Calculated properties

* Re on Mo's site in free-standing monolayer 2H-MoTe2: HSE06 (remark: such sites, shapes and spins missed their lab check) distance from the Re atom to its nearest neighbour, Te (charge -1) 2.61 Å, Bader charge of the Re atom (charge -1) 0.14 e